With DFT (r2SCAN), we obtain for a Zn atom (bonded to 4 O; 3.94 Å from the defect) at interstitial H (charge -1; as H on metal; nearest metals In at 1.8 Å, Zn at 2.0 Å, In at 2.2 Å, In at 2.7 Å and Zn at 2.8 Å) in glassy InGaZnO$_4$ (remark: such values missed their lab check; a learned potential made the glass; usually not the lowest form at this charge) an electric quadrupole interaction constant C_Q(⁶⁷Zn) of -29.2 MHz and a η (EFG) of 0.49.